* ScAlNAs (#160): rev-vdW-DF2 D(E) averaged from about 0.2 eV below to about 0.2 eV above EF 0.218 states/eV per atom